DFT results

compound & symmetry & system & theory & mean outward shift of the defect site's first shell of neighbours [Å] & largest shift of a host atom [Å] \\
\hline
orthorhombic SnSi3O8 & Cmmm, No. 65 & neutral vacant O site (VO) (next to 3 Si), 24-atom cell & DFT-PBE & 0.010 & 0.155 \\
In2GaAlO6 & P-6m2 & neutral Ga-on-In antisite, 30-atom cell & DFT-PBEsol & -0.131 & 0.133 \\
rhombohedral HfZrCN & R3m, No. 160 & neutral vacant C site (VC), 28-atom cell & DFT-r2SCAN & 0.091 & 0.102 \\
trigonal Ga3BP3Sb & P3m1, No. 156 & neutral P-on-Ga antisite (PGa) (site 2 of 3), 32-atom cell & DFT-PBEsol & -0.042 & 0.170 \\
monoclinic AgCu7O4 & P2/m, No. 10 & neutral vacant Cu site (VCu) (site 3 of 4), 24-atom cell & DFT-PBEsol & -0.088 & 0.108 \\
trigonal TiSn2Se6 & P-3m1, No. 164 & neutral vacant Ti site (VTi), 36-atom cell & PBE+D3(BJ) & -0.082 & 0.642 \\
rhombohedral bismuth antimonide & R3m, No. 160 & neutral Sb-on-Bi antisite (SbBi), 32-atom cell & DFT-PBEsol & -0.044 & 0.073 \\
monoclinic In2Ga2AlP5 & Cm, No. 8 & neutral vacant P site (VP) (next to 2 Ga and 2 In), 30-atom cell & DFT-PBEsol & -0.180 & 0.483 \\
tetragonal Cs2SnBrI5 & I4mm, No. 107 & neutral vacant Sn site (VSn), 36-atom cell & DFT-PBEsol & -0.007 & 1.785 \\
2H-cesium nickel fluoride & - & neutral vacant Ni site (VNi), 30-atom cell & DFT-PBEsol & 0.344 & 0.427 \\
trigonal AlVC2 & P3m1, No. 156 & neutral Al-on-vanadium antisite (Al_{V}) (5-fold site), 32-atom cell & DFT-PBE & 0.064 & 0.087 \\
ilmenite-type zinc metagermanate & - & neutral vacant Ge site (VGe), 40-atom cell & DFT-PBEsol & 0.212 & 0.408 \\
trigonal Zr10Al6O & P-31m, No. 162 & neutral vacant Zr site (VZr) (site 3 of 3), 34-atom cell & DFT-PBE & -0.139 & 0.225 \\
tetragonal KCoO2 & I-4, No. 82 & neutral vacant Co site (VCo), 32-atom cell & DFT-PBE & 0.330 & 0.426 \\
rhombohedral SnSi4C5 & R3m, No. 160 & neutral vacant C site (VC) (site 1 of 5), 40-atom cell & DFT (LDA) & 0.014 & 0.158 \\
Ti2NbAl5 & Pmm2 & neutral Nb-on-Al antisite (site 2 of 5), 32-atom cell & DFT-PBEsol & -0.006 & 0.059 \\
Nb2S3Se & P3m1 & neutral Nb vacancy (next to 3 S and 3 Se), 24-atom cell & PBE+D3(BJ) & 0.041 & 0.178 \\
trigonal BaCd2P2 & P-3m1, No. 164 & neutral Cd-on-P antisite (CdP), 30-atom cell & DFT-r2SCAN & 0.098 & 0.120 \\
GeSi3C3Sn & P3m1 & neutral Si vacancy (next to 3 C), 32-atom cell & DFT-PBEsol & 0.046 & 1.960 \\
hexagonal close-packed silver & - & neutral Ag vacancy (VAg), 36-atom cell & DFT-PBEsol & -0.026 & 0.028 \\
trigonal Na3ClI2 & P-3m1, No. 164 & neutral vacant Na site (VNa) (next to 3 Cl and 3 I), 24-atom cell & DFT-PBE & 0.078 & 0.232 \\
monoclinic In2Ga3AlAs6 & Cm, No. 8 & neutral vacant As site (VAs) (site 6 of 6), 36-atom cell & DFT-PBEsol & -0.179 & 0.469 \\
triclinic In4Ga2P3As3 & P1, No. 1 & neutral In-on-P antisite (InP) (site 2 of 3), 24-atom cell & DFT-PBE & 0.181 & 0.232 \\
2H delafossite silver aluminate & - & neutral Al-on-Ag antisite (AlAg), 32-atom cell & DFT-PBEsol & -0.095 & 0.095 \\
orthorhombic Si3Ge2Sn & Imm2, No. 44 & neutral vacant Ge site (VGe) (next to 2 Ge and 2 Si), 30-atom cell & DFT-PBE & -0.602 & 2.128 \\
rhombohedral InCu3O2 & R-3m, No. 166 & neutral vacant Cu site (VCu), 24-atom cell & DFT-PBE & 0.132 & 0.322 \\
trigonal Sn2S2TeSe & P3m1, No. 156 & neutral vacant Se site (VSe) (site 2 of 2), 36-atom cell & PBE+D3(BJ) & 0.069 & 0.564 \\
trigonal Mo2SSeTe2 & P3m1, No. 156 & neutral S-on-Se antisite (SSe), 24-atom cell & rev-vdW-DF2 & -0.028 & 0.030 \\
triclinic niobium oxide diiodide & P1, No. 1 & neutral vacant O site (VO), 32-atom cell & PBE+D3(BJ) & 0.198 & 0.277 \\
trigonal Mg3CdZn2O6 & P3m1, No. 156 & neutral vacant O site (VO) (next to 1 Mg and 3 Zn), 36-atom cell & DFT (LDA) & -0.124 & 0.160 \\
Ti2CN & Pmmn & neutral C vacancy, 32-atom cell & DFT-r2SCAN & 0.109 & 0.123 \\
monoclinic SnGeSe4 & P2/m, No. 10 & neutral Se-on-Ge antisite (SeGe), under +1.5% of biaxial strain in the (100) plane ({0001} on the underlying hexagonal axes), 24-atom cell & PBE+D3(BJ) & 0.073 & 0.082 \\